DFT results

Formula; Space group; Method; a-axis length [angstrom]; c-axis length [angstrom]
Mn2Fe4Pt3Ni3; P4mm; GGA-PBEsol; 2.655; 21.16